* AuPbAlAs2 (space group Pmmm, orthorhombic): PBE density of states within about 0.2 eV of the Fermi level 0.341 states/eV per atom
* SrAg2Ge2 (space group I4/mmm, tetragonal): PBEsol density of states within about 0.2 eV of the Fermi level 0.301 states/eV per atom